First-principles data

GW (G0W0@r2SCAN) gives BaCoTeO6 (C2, no. 5) a calculated bandgap energy of 2.01 eV.

r2SCAN+U gives CsFeBP2O8(OH) (P21/c, no. 14) an electron DOS effective mass of 28 m_0, a Nc at 300 K of 3.6e+21 cm⁻³, an energy of the next same-spin conduction band above the lowest conduction band of 0.01 eV, a mh of 10 m_0, a density-of-states mass md* for holes of 10 m_0 and a VB effective density of states at 300 K of 8.3e+20 cm⁻³.

r²SCAN predicts that MgPt2In (P4/mmm) has a bare Drude plasma energy of 7.20 eV, a smallest principal Drude plasma energy ħω_p of 6.05 eV, a localized surface plasmon resonance quality factor −ε1/ε2 at 633 nm of 0.19, an absorptance averaged over the solar spectrum in the opaque limit of 35 %, a visible light transmittance of a 10 nm film of 31 % and a mean imaginary part of the interband dielectric function from 800 to 2500 nm of 15.

r2SCAN+U predicts that MnFe3Nb8O24 (P1, no. 1) has an absolute difference between majority- and minority-spin VBM energies of 1.23 eV and an energy separation between the spin-up and spin-down conduction band minima of 0.11 eV.